When gaseous Si(OMe)3(dmae) (name: (2-dimethylaminoethoxy)trimethoxysilane) is calculated with binary-encounter-Bethe (BEB) theory on Hartree-Fock orbitals with an ωB97M-V threshold (remark: not checked against measurements), the total electron impact ionisation cross-section at 10 eV is 0.313 Å², the total electron impact ionisation cross-section at 12 eV is 0.660 Å², the total electron impact ionisation cross-section at 15 eV is 2.49 Å², the total electron impact ionisation cross-section at 20 eV is 7.83 Å², the total electron impact ionisation cross-section at 30 eV is 17.2 Å² and the total electron impact ionisation cross-section at 50 eV is 26.0 Å². We ran binary-encounter-Bethe (BEB) theory on Hartree-Fock orbitals with an ωB97M-V threshold on gaseous SbCl2(NEt2) (name: dichloro(diethylamido)antimony) (remark: not checked against measurements) and found that its total electron impact ionisation cross-section at 10 eV is 0.241 Å², its total electron impact ionisation cross-section at 12 eV is 0.810 Å², its total electron impact ionisation cross-section at 15 eV is 2.99 Å², its total electron impact ionisation cross-section at 20 eV is 8.16 Å², its total electron impact ionisation cross-section at 30 eV is 15.6 Å² and its total electron impact ionisation cross-section at 50 eV is 21.6 Å². We ran binary-encounter-Bethe (BEB) theory on G0W0 levels//ωB97X-D3(BJ) on gaseous Ga(O2CH) (name: (formato)gallium) (remark: not checked against measurements) and found that its total electron impact ionisation cross-section at 10 eV is 0.0617 Å², its total electron impact ionisation cross-section at 12 eV is 0.397 Å², its total electron impact ionisation cross-section at 15 eV is 1.20 Å², its total electron impact ionisation cross-section at 20 eV is 2.81 Å², its total electron impact ionisation cross-section at 30 eV is 5.24 Å² and its total electron impact ionisation cross-section at 50 eV is 7.58 Å². We ran binary-encounter-Bethe (BEB) theory on Hartree-Fock orbitals with an ωB97M-V threshold on gaseous SbH2(NMe2) (name: (dimethylamido)dihydridoantimony) (remark: not checked against measurements) and found that its total electron impact ionisation cross-section at 10 eV is 0.445 Å². When gaseous Ru(OMe)3 (name: trimethoxoruthenium) is calculated with binary-encounter-Bethe (BEB) theory on G0W0 levels//ωB97X-D3(BJ) (remark: not checked against measurements), the total electron impact ionisation cross-section at 10 eV is 0.503 Å², the total electron impact ionisation cross-section at 12 eV is 1.50 Å², the total electron impact ionisation cross-section at 15 eV is 3.57 Å², the total electron impact ionisation cross-section at 20 eV is 8.00 Å², the total electron impact ionisation cross-section at 30 eV is 14.4 Å² and the total electron impact ionisation cross-section at 50 eV is 19.9 Å². We ran binary-encounter-Bethe (BEB) theory on G0W0 levels//ωB97X-D3(BJ) on gaseous PtCpMe3 (name: (cyclopentadienyl)trimethylplatinum) (remark: not checked against measurements) and found that its total electron impact ionisation cross-section at 10 eV is 0.819 Å², its total electron impact ionisation cross-section at 12 eV is 2.36 Å², its total electron impact ionisation cross-section at 15 eV is 5.87 Å², its total electron impact ionisation cross-section at 20 eV is 12.5 Å², its total electron impact ionisation cross-section at 30 eV is 21.8 Å² and its total electron impact ionisation cross-section at 50 eV is 28.9 Å². When gaseous ScH(NHMe)2 (name: hydridobis(methylamido)scandium) is calculated with binary-encounter-Bethe (BEB) theory on G0W0 levels//ωB97X-D3(BJ) (remark: not checked against measurements), the total electron impact ionisation cross-section at 10 eV is 0.463 Å², the total electron impact ionisation cross-section at 12 eV is 1.56 Å², the total electron impact ionisation cross-section at 15 eV is 3.50 Å², the total electron impact ionisation cross-section at 20 eV is 7.15 Å², the total electron impact ionisation cross-section at 30 eV is 12.0 Å² and the total electron impact ionisation cross-section at 50 eV is 15.7 Å². When gaseous SiH2Me (name: dihydrido(methyl)silicon) is calculated with binary-encounter-Bethe (BEB) theory on G0W0 levels//ωB97X-D3(BJ) (remark: not checked against measurements), the total electron impact ionisation cross-section at 10 eV is 0.254 Å², the total electron impact ionisation cross-section at 12 eV is 0.557 Å², the total electron impact ionisation cross-section at 15 eV is 1.52 Å², the total electron impact ionisation cross-section at 20 eV is 3.48 Å², the total electron impact ionisation cross-section at 30 eV is 6.02 Å² and the total electron impact ionisation cross-section at 50 eV is 7.64 Å².